Computed values

Compound	Symmetry	Case	Theory	Remark	Energy of substitution [eV]
hexagonal Zr3O	P6322, no. 182	O-site H (H_O), 1 in 6	DFT-HSE06	-	5.3
2H-TaS2	P63/mmc, no. 194	Ta-site Hf (Hf_Ta), 1 in 8	SevenNet-l3i5 (machine-learned potential)	doubtful: it includes the strain energy of another functional's geometry	-0.8
trigonal Ca2Al2Se5	P-3m1, no. 164	Al-site In (In_Al), 1 in 8	r2SCAN+D4	doubtful: it includes the strain energy of another functional's geometry	0.6
ZnV2O4	I41/amd	Ni substituting for V, 1 in 8	DFT-r2SCAN	not the ground state; doubtful: the cell's symmetry or starting geometry may have kept it from a lower structure	2.7